With r2SCAN+U, we obtain for Fe₂Li₃HP₄O₁₄ (P1̄) a CBM effective mass of 29.00 m₀.
Calculations on ZrCoSbO₆ (P4₂nm) with r2SCAN+U yield a CBM effective mass of 24.00 m₀.
With r2SCAN+rVV10, we obtain for LaZnInSe3 (Pnma) a CBM effective mass of 0.63 m₀.
Calculations on Ba₃OSeS (P2₁/m) with r2SCAN+rVV10 yield a CBM effective mass of 0.71 m₀.
Calculations on Mn₂Bi₃Sb₃O₁₄ (R3̄m) with r2SCAN+U yield a CBM effective mass of 0.62 m₀.
Calculations on RbCu3Se2 (P-3m1) with r2SCAN+rVV10 yield a CBM effective mass of 0.44 m₀.
Calculations on C₆H₄O₂NCl (P1̄) with r2SCAN+rVV10 yield a CBM effective mass of 2.40 m₀.
Calculations on C₁₂H₂₈O₄P₂PtS₄ (P1̄) with r2SCAN+rVV10 yield a CBM effective mass of 7.40 m₀.
With r2SCAN, we obtain for Ga₂YBa₃O₈ (C2/m) a CBM effective mass of 3.40 m₀.
With r2SCAN+rVV10, we obtain for GdFrTe₂ (R3̄m) a CBM effective mass of 0.54 m₀.
Calculations on Cs4SrCd3F12 (Im-3m) with r2SCAN yield a CBM effective mass of 0.51 m₀.
With r2SCAN+rVV10, we obtain for TcSO6F (P21/c) a CBM effective mass of 16.00 m₀.